Calculated properties

orthorhombic TaTlSe3 in Pnma, (001) facet, 14.7 Å thick film by PBEsol => surface energy 0.13 J/m²
tetragonal Co2Na5S4Br in I4mm, neutral V_Co defect, 36-atom supercell by r2SCAN => net spin moment of the cell 5 μB, largest spin moment on one atom 2.582 μB
Cu4MnTe4 in I-42m, (001) surface, 17.7 Å film by BEEF-vdW (remark: doubtful: it includes the strain energy of another functional's geometry) => surface energy 0.40 J/m²
orthorhombic ZnCd3SSe3 in Amm2, Al_Zn defect, site fraction 1/4 by PBEsol => substitution energy 0.37 eV